- cubic barium aluminum niobate in No. 225, +2% biaxial strain in the (111) plane: SevenNet-l3i5+D3(BJ) (machine-learned potential) elastic strain energy 11.29 meV/atom, mean in-plane stress σ∥ (positive = tensile) 6.788 GPa